Computed values

cubic ZnSe(110)/orthorhombic InPO4(112) by r2SCAN+rVV10 with HSE06 band edges → valence offset (film less substrate) 2.69 eV, conduction offset (film less substrate) 0.501 eV
body-centered cubic Mo(110) on a rhombohedral Tl2O(0001) substrate by r2SCAN+rVV10 (remark: this method failed a lab check: work of separation) → work of separation 1.47 J/m²
Zn(0001) on SiO2(0001) (quartz structure) by r2SCAN+rVV10 → spacing 3.38 Å
tetragonal NaMgAs(101) on a rhombohedral perovskite CsGeI3(11-20) substrate, lattice match 2 by r2SCAN+rVV10 → work of separation 0.188 J/m², shortest distance across 2.90 Å, interface dipole -0.327 eV
cubic BaS(100) on a monoclinic TaON(100) substrate, lattice match 2 by r2SCAN+rVV10 → work of separation 0.576 J/m², shortest distance across 2.62 Å, interface dipole -1.62 eV
R-3c ScBO3(10-11) on R3m InGaZnO4(11-20) by r2SCAN+rVV10 with HSE06 band edges → valence offset (film less substrate) -0.131 eV, conduction offset (film less substrate) 3.20 eV
FeSi-type TcSi by r2SCAN → shear modulus 107 GPa, Young's modulus 280 GPa
cubic SiGe(110)/cubic ScPtSb(110) by r2SCAN+rVV10 with HSE06 band edges → valence offset (film less substrate) -0.329 eV, conduction offset (film less substrate) -0.0978 eV
rhombohedral CsICl2(10-11)/monoclinic Ca3V2O8(11-2) by r2SCAN+rVV10 with HSE06 band edges → valence offset (film less substrate) 1.50 eV, conduction offset (film less substrate) -0.296 eV
ordered Mg0.2Zn0.8Se (I-4, No. 82) by an estimate of the branch point (r2SCAN) → height of the branch point above the valence-band top 1.45 eV
cubic GaAs(100)/NaCl-type HoN(100) by r2SCAN+rVV10 with HSE06 band edges (remark: 4f levels left out) → valence offset (film less substrate) 0.916 eV, conduction offset (film less substrate) 1.39 eV
Ir(001) on ZrO2(210) (polar orthorhombic hafnia structure) by r2SCAN+rVV10 → spacing 1.99 Å